First-principles data

* Hf5ZrS2 (C2): SevenNet-0 (machine-learned potential) (remark: without LO-TO splitting) maximum zone-center phonon frequency (no LO-TO splitting) 331 cm^-1